Computed values

Within GGA-PBEsol, monoclinic La5TlSe3S in Cm, monoclinic is found to have a formation energy of -1.7 eV per atom. Within r²SCAN, a neutral Mg monovacancy (V_Mg) in monoclinic MgY2HfO6 in P21/c, monoclinic (40-atom host supercell) is found to have a mean outward shift of the defect site's first shell of neighbours of 0.085 Å and a largest shift of a host atom of 0.163 Å. Within HSE, a neutral Al-on-Ti antisite in TiMo5Al2 in P-4m2 (32-atom cell, from the pure elements) (remark: doubtful: it includes the strain energy of another functional's geometry) is found to have a formation energy of 1.1 eV. Pb substituting for Ta (Pb_Ta) in alpha-tantalum hemicarbide (on 1 of 18 sublattice sites) was studied in GGA-PBEsol, where its density of states within about 0.4 eV of the Fermi level equals 0.303 states/eV per atom. Within r2SCAN+rVV10, the (001) surface of tetragonal MoNi2 in I4/mmm, tetragonal (10.7 Å slab) is found to have a work function of 4.3 eV. Within PBEsol+D3, a free-standing 2D crystal of monoclinic indium(III) bromide in C2/m, monoclinic (1-layer-thick film) is found to have an ionization energy of 7.1 eV. The (110) surface of orthorhombic PbSn2S2Se in Cmc21, orthorhombic (11.3 Å slab) was studied in r²SCAN (remark: doubtful: the cell's symmetry or starting geometry may have kept it from a lower structure), where its electron affinity equals 3.3 eV. Within MACE-MPA-0 (machine-learned potential), a neutral Al monovacancy (V_Al) (site 2 of 2) in orthorhombic PdAl3 in Pnma, orthorhombic (Pd-rich limit, 32-atom supercell) is found to have a formation energy of 0.5 eV. BiSbSi2O7 in C2 was studied in vdW-DF-C09 (remark: doubtful: it relaxed to a cell whose proportions differ from the given one's by over 8%), where its electron effective mass equals 0.57 electron masses. Within BLYP, the (100) surface of tetragonal SrAgZnSi2 in I-4m2, tetragonal (8.5 Å slab) is found to have a work function of 3.3 eV. A (100)-oriented film of Cu8Al (roughly 8 Å in thickness, a {110} face of the cubic parent, outermost copper substituted with cobalt) was studied in GGA-PBEsol, where its work function equals 4.6 eV. tetragonal HfFeNiSi2 in I-4m2, tetragonal was studied in GGA-PBEsol, where its volume equals 13 Å³ per atom. The (010) surface of Ca3Ag2Ge4 in C2/m (8.7 Å film) was studied in BEEF-vdW, where its density of states within about 0.2 eV of the Fermi level equals 0.498 states/eV per atom. Within r²SCAN, Al substituting for B (Al_B) (site 5 of 5) in kurgantaite SrCaH2B5O10Cl (on 1 of 10 sublattice sites) is found to have a lattice constant a of 6.534 Å, a lattice constant b of 6.443 Å, a lattice constant c of 6.777 Å, a mean distance from the doped site to its 4 nearest neighbours of 1.720 Å and a change in volume per atom of 3.400 %. The (110) surface of Fe3Al5 in P4/mmm (10.4 Å film) was studied in r2SCAN+rVV10 (remark: doubtful), where its density of states within about 0.2 eV of the Fermi level equals 0.329 states/eV per atom, its spin polarisation near the Fermi level equals -48.90 % and its largest spin moment on one atom equals 2.249 μB. Nb4Sn3 in I4/mmm was studied in r²SCAN, where its volume equals 20 Å³ per atom. P substituting for Sb (P_Sb) (site 3 of 3) in monoclinic In2AsSb in Pm, monoclinic (on 1 of 6 sublattice sites) was studied in r²SCAN, where its substitution energy equals -0.2 eV. The (010) surface of orthorhombic Au6Ag2Ge in Cmmm, orthorhombic (21.1 Å slab) was studied in EV93, where its density of states within about 0.2 eV of the Fermi level equals 0.361 states/eV per atom. Within r²SCAN, the (101) surface of tetragonal Hf5Fe4Pd in P4/mmm, tetragonal (9.1 Å slab) (remark: doubtful: it includes the strain energy of another functional's geometry) is found to have a surface energy of 2.6 J/m². Within GGA-PBEsol, Ag substituting for Cu in TiCuAl4 in I4/mmm (1 in 4) is found to have a lattice constant a of 6.350 Å, a lattice constant c of 5.522 Å, a mean distance from the doped site to its 10 nearest neighbours of 2.714 Å and a change in volume per atom of 1.787 %. Within GGA-PBEsol, hexagonal Hf3AlN2 in P63/mmc, hexagonal is found to have a density of states within about 0.4 eV of the Fermi level of 0.383 states/eV per atom. Within HSE, a free-standing 2D crystal of Sc2PTe2 is found to have a density of states within about 0.4 eV of the Fermi level of 0.361 states/eV per atom. Within r²SCAN, the (010) surface of monoclinic La2PdIn2 in C2/m, monoclinic (6.0 Å slab) is found to have a surface energy of 0.9 J/m². Within r²SCAN, N substituting for O (N_O) (site 1 of 4) in orthorhombic Nb2TiVO8 in Imm2, orthorhombic (on 1 of 24 sublattice sites) is found to have a density of states within about 0.4 eV of the Fermi level of 0.305 states/eV per atom, a spin polarisation near the Fermi level of 67.90 %, a net spin moment of the cell of 7.998 μB and a largest spin moment on one atom of 1.841 μB. Within r²SCAN, a neutral Mg monovacancy (V_Mg) (site 1 of 3) in monoclinic Mg9LaY2 in C2/m, monoclinic (36-atom host supercell) is found to have a density of states within about 0.4 eV of the Fermi level of 0.850 states/eV per atom. Within HSE, the (001) surface of orthorhombic NaIn2I3 in Immm, orthorhombic (21.5 Å slab) is found to have an ionization energy of 5.2 eV. A neutral Mg-on-Se antisite (Mg_Se) (6-fold site) in rhombohedral Ba3MgY3Se8 in R-3m, rhombohedral (30-atom cell, chemical potentials of the pure elements) was studied in r²SCAN, where its formation energy equals 6.9 eV. Within r2SCAN+rVV10, ScZrRuCo in F-43m is found to have a calculated band gap of 0.0 eV. Within HSE, the (010) surface of orthorhombic NbW4Mo in Amm2, orthorhombic (4.7 Å slab) is found to have a calculated band gap of 0.0 eV. HfZr2VTe8 in P2/m was studied in rVV10, where its density of states within about 0.4 eV of the Fermi level equals 0.478 states/eV per atom, its spin polarisation near the Fermi level equals 43.59 % and its largest spin moment on one atom equals 1.692 μB. Within LDA, a neutral Te-on-Sb antisite (Te_Sb) (site 3 of 3) in a sheet of ScSbSe2Te (30-atom host supercell) (remark: doubtful) is found to have a net spin moment of the cell of 0.185 μB and a largest spin moment on one atom of 0.077 μB. The (10-10) surface of SrSn2Se3 in P-3m1 (3.7 Å film) was studied in r²SCAN, where its electron affinity equals 4.0 eV.